First-principles data

HSE06 + SOC gives Ta3SBr7 [Cm] an intrinsic Seebeck coefficient at 900 K with DOS scattering of -750 uV/K.

r2SCAN + SOC gives CuAu-ordered Ga2AsP [P-4m2] an intrinsic Seebeck coefficient at 900 K with DOS scattering of -183 uV/K.

HSE06 + SOC predicts that GaGeAsSe [P3m1] has an intrinsic Seebeck coefficient at 600 K with DOS scattering of 402 uV/K and an intrinsic Seebeck coefficient at 900 K with DOS scattering of 337 uV/K.

HSE06 + SOC predicts that ThOS [P4/nmm] has an intrinsic Seebeck coefficient at 900 K with DOS scattering of -840 uV/K.